First-principles data

crystal	space group	measured	functional	remark	result
Ta2As4O11	P-1	-	r²SCAN	-	bulk modulus B 36 GPa
Sr2Cr2F10·H2O	Cmce	-	r2SCAN+U (on a learned potential's structures, which DFT didn't relax again where its forces were small, with any size correction from that potential's own relaxations)	here with no correction for the supercell's size	V_F hopping barrier E_mig for the easiest percolating pathway 0.734 eV
Ba3O2Br	P-3m1	-	r²SCAN	-	modulus of rigidity 26 GPa; E 67 GPa
Ni6La12Ca	Im-3	-	r²SCAN	the magnetic order is undecided	magnetic moment 0.09 μ_B/atom
Pd4Nb5P4	I4/m	-	r2SCAN, Reuss's bound at 300 K	-	bulk modulus in the Reuss approximation at T = 300 K from the r2SCAN meta-GGA 190.7 GPa
L21 AlTaNi2(110) surface	-	-	RPBE	-	N adsorption energy (RPBE) -1.84 eV
RhAgTe4	P2/m	-	r2SCAN+rVV10	-	minimum swap energy ΔE_swap over pairs of unlike atoms 0.75 eV
hcp Ni	P63/mmc	Ni (Fm-3m): Young's modulus 210 GPa (298 K); Ni (fcc, Fm-3m): shear modulus 76 GPa	r²SCAN	-	modulus of rigidity 93 GPa; E 243 GPa